An O atom (bonded to 2 In and 2 Zn; 2.65 Å from the defect) at interstitial H (charge -1; as H on metal; nearest metals Zn at 1.7 Å, Zn at 1.8 Å, Zn at 2.4 Å, Zn at 3.0 Å and Zn at 3.3 Å) in amorphous ternary oxide containing indium and zinc in a mole ratio of 1 to 3 was studied in LAK on r2SCAN geometries (remark: such values missed their lab check; a learned potential made the glass; it may ionize in a larger cell; usually not the lowest form at this charge), where its quadrupole coupling C_Q of ¹⁷O equals -2.38 MHz.
ZrO₂ in the polar orthorhombic Pca2_1 structure with Sr replacing 3.12% of the cations and O vacancies on 1.56% (compensating) and 3.12% (uncompensated) of the O sites (fully relaxed, single Zr₃₁SrO₆₁ SQS) was studied in HSE (remark: not checked against measurements), where its Hill bulk modulus equals 195 GPa and its Hill shear modulus equals 96 GPa.
A Ga atom (bonded to 4 O at 1.79 to 1.89 Å) (the higher in coupling of 2 such) in amorphous ternary oxide containing gallium and zinc in a mole ratio of 5 to 1 (quenched structure 8, no defects) was studied in r²SCAN (remark: such values missed their lab check; a learned potential made the glass), where its quadrupole coupling C_Q of ⁷¹Ga equals 13.6 MHz and its field-gradient asymmetry η equals 0.84.
Within LDA on r2SCAN+rVV10 geometries, P in place of N at the 180° domain wall on (21-30) in wurtzite GaN (an IDB* with a kink every 2½ cells, whose step moves those kinks, charge 0, one defect per 87 Å² of wall) (remark: not checked against measurements) is found to have a barrier for the wall to step through the defect (easier direction) of 0.974 eV, a barrier for the wall to step through the defect (harder direction) of 0.981 eV, a highest overall climb for the wall to pass the defect (easier direction) of 1.282 eV, a highest overall climb for the wall to pass the defect (harder direction) of 1.310 eV and a barrier for the same area of wall without the defect of 1.146 eV.
Within ωB97X-D3(BJ), the reactant complex of the gas-phase protolysis Sc(CH3O)Br2 + CH3OH → Sc(CH3O)2Br + HBr (singlet) is found to have an entropy at 298 K and 1 bar relative to the separated reactants of -144.6 J/(mol K) and a total Hirshfeld charge on the first reactant's atoms of -0.28 e.
Within HSE, C_O in zincite (zinc oxide) (total magnetization (μB): 0 for q = +6, 1 for q = +5, metastable minimum for q = +6) (remark: one charge is never the lowest (negative U); an unsure charge correction; from an extrapolated curve; such values missed their lab check) is found to have a relaxation energy (charge +5, from the geometry of charge +6) of 1.06 eV.
Within G0W0@r2SCAN + r2SCAN relaxation energies, Auᵢ in rutile germanium dioxide (P4₂/mnm) (remark: a lower state may be missing; spin-orbit coupling matters here, and is left out; less sure for a partly filled d or f shell; the host's gap may be too narrow; not converged with the cell's size; not checked against measurements) is found to have a transition level above valence band (+2/+1) of 1.96 eV.
Within PBE0-D3(BJ)//ωB97X-D3(BJ), the gas-phase abstraction Ir(Me-amd)(CO)₂ + NH₂ → Ir(CH₃NC(CH₂)NCH₃)(CO)₂ + NH₃ (Me-amd: N,N'-dimethylacetamidinate) (remark: the same calculation in ωB97M-V missed its lab check on transition metals' reaction enthalpies) is found to have a reaction enthalpy at 298 K of -49.6 kJ/mol.
Within r2SCAN+rVV10, F-substituted SrO-terminated tetragonal SrTiO₃(001), initially bare, with 7.4 O per nm² each swapped for 2 F (surface area of 1.21 nm² per cell) (remark: a rebuilt layer, which a real surface needn't reach) is found to have a shift of the vacuum level from the unmodified surface (against the potential deep in the slab) of 2.87 eV.
Within rev-vdW-DF2, solid Yb(hmds)2(tmeda) (molecular solid crystallizing in C2/c, primitive cell containing 2 formula units) is found to have a mean Yb-N bond length of 2.426 Å, a shortest intermolecular H-H contact of 2.20 Å, a shortest intermolecular C-H contact of 2.92 Å and a shortest intermolecular C-C contact of 3.74 Å.
Ca_Si in molybdenum disilicide (I4/mmm) was studied in optB86b-vdW on r2SCAN geometries (remark: not checked against measurements; may not be converged with the cell's size), where its solution energy (against bulk Ca and bulk Si) equals 3.14 eV.
the transition state for diffusion of S into the Si-terminated TaSi2(10-12) surface (1.0 S atoms/nm², between its most stable site on the surface and that up to 2.15 Å deep) was studied in rev-vdW-DF2, where its vibrational frequency of S in the fixed host (lower of two modes across the path) equals 247 cm⁻¹ and its vibrational frequency of S in the fixed host (higher of two modes across the path) equals 429 cm⁻¹.
gaseous InCl2(iPr-amd) (name: dichloro(N,N'-diisopropylacetamidinato)indium) was studied in ωB97M-V//ωB97X-D3(BJ), where its change in the cation's energy on relaxing from the neutral's geometry equals -0.33 eV.
Within r2SCAN+rVV10, 4H-polytype SiC(0001̄) with a single H on each top C atom, after it has adsorbed 6.1 HCl per nm² (surface area of 0.98 nm² per cell) (remark: a rebuilt layer, which a real surface needn't reach; on the hexagonally stacked one of this polytype's two terraces) is found to have a mean Bader charge (added H bonded to 1 C) of 0.00 e and a mean H-C bond length (added H bonded to 1 C) of 1.084 Å.
The Al_Hf–Ti_Hf pair in HZO (Pc) (polar orthorhombic phase, Hf and Zr in alternate (001) planes, charge 0, spin 1/2, about C1 symmetry, nucleus: O with 1 Al at 2.02 Å, 1 Hf at 2.05 Å, 1 Zr at 2.19 Å and 1 O at 2.26 Å, 2.26 Å from the atom with the most spin) was studied in HSE (remark: a lower, rearranged state exists), where its principal ¹⁷O hyperfine value (smallest in size) equals -20.7 MHz, its principal ¹⁷O hyperfine value (middle in size) equals -21.6 MHz, its principal ¹⁷O hyperfine value (largest in size) equals -135 MHz and its core-polarization part of the isotropic ¹⁷O hyperfine coupling equals 32.3 MHz.
Within GGA-PBEsol, hafnium disilicide (Cmcm) (C49 (axes c < a < b), relaxed uniaxial tension in the [001] direction) is found to have a true tensile stress (at 1% tensile strain) of 2.34 GPa, a true tensile stress (at 2.5% tensile strain) of 5.67 GPa, a true tensile stress (at 5% tensile strain) of 10.2 GPa, a true tensile stress (at 7.5% tensile strain) of 13.6 GPa and a true tensile stress (at 10% tensile strain) of 16.5 GPa.
The reaction O-H* + Pt(acac)2 → O-Pt(acac)* + Hacac (first ligand exchange) on hydroxylated α-Al₂O₃(0001) slab carrying 15.3 bridging OH groups per square nanometre (in-plane supercell area of 1.37 nm²) was studied in r2SCAN+rVV10 (remark: not checked against measurements), where its adsorption energy before reaction (negative if bound) equals -1.58 eV, its reaction energy (from the separated reactants to the separated products) equals 0.38 eV, its reaction energy (from the separated reactants to the adsorbed products, before desorption) equals 0.03 eV and its desorption energy of the gaseous product equals 0.36 eV.
Within optB88-vdW//rev-vdW-DF2, IrCl(CO)₃_ad on the IrAl(110) facet terminated by both Al and Ir and already bearing CH₃ at a surface density of 5.9 nm⁻² (in-plane cell area 1.02 nm²) (remark: the same calculation in rev-vdW-DF2 missed its lab check on clean surfaces; an adsorbed state may be short-lived; it may split as it lands) is found to have a change in adsorption energy from the clean surface (positive if weaker) of 0.42 eV.
Within harmonic transition-state theory on RPBE//rev-vdW-DF2, the reaction Al(CH3)3F* + PtF5* → Al(CH3)2F* + Pt(CH3)F5* on Pt(111) (remark: a bond is so stretched that an adsorbate may be little more than its pieces; only an estimate, as no saddle converged) is found to have a log10 of the backward rate constant in s⁻¹ (300 °C, per site at unit coverages) of -5.8.
the N-terminated (101̄1) surface of epsilon-phase TaN containing one Ni-on-Ta point defect at a depth of 3.3 Å was studied in rev-vdW-DF2 (remark: this method missed its lab check on pure metals), where its substitution energy (Ni taken from ferromagnetic solid Ni, Ta returned to solid Ta) equals 3.18 eV.
Within TASK, a Ge vacancy near the Al₂O₃/Ge(001) interface (0.6 Å into the Ge from interface 1, the upper (001) face of Ge against Al2O3, at a site bonded to 2 Ge + 2 O) (remark: one site in one model; one charge is only metastable; includes a wider rearrangement of the stack; the carrier is trapped on other atoms nearby; its rebonding leaves an atom further out short of a bond; not converged with the cell's size; the same calculation in HSE06 missed its lab check) is found to have a transition level above valence band of Ge (0/-1) of -0.21 eV and a transition level above valence band of Ge (-1/-2) of 0.79 eV.
The Nb_Zr–Sr_Zr pair in baddeleyite (zirconia) (charge -2, spin 1/2, about C1 symmetry, nucleus: O with 1 Zr at 1.99 Å, 1 Nb at 2.01 Å and 1 Sr at 2.44 Å, 2.01 Å from the atom with the most spin) was studied in HSE (remark: the sign means little, as η is near 1), where its quadrupole coupling eQVzz/h of ¹⁷O equals 1.90 MHz and its field-gradient asymmetry η equals 0.97.
Cd migration by the interstitial mechanism in Ti2AlC (P63/mmc) was studied in optB86b-vdW on r2SCAN geometries (remark: not checked against measurements), where its migration barrier (within the (001) plane) equals 0.21 eV and its solution energy at the highest saddle (against bulk Cd) equals 1.70 eV.
An O atom (bonded to 3 Ga; 3.86 Å from the defect) at interstitial H (charge +1; as a hydroxyl; nearest metals Ga at 2.4 Å, Ga at 2.7 Å, Ga at 3.1 Å, Ga at 3.3 Å and Ga at 3.3 Å) in am-Ga₂O₃ was studied in r²SCAN (remark: such values missed their lab check; a learned potential made the glass), where its quadrupole coupling C_Q of ¹⁷O equals 5.89 MHz and its field-gradient asymmetry η equals 0.60.